Computed values

According to DFT-r2SCAN, the (11-20) facet of CaGaGeH [#156] (thickness t = 6.2 Å) has a conduction band minimum below the vacuum level of 3.7 eV.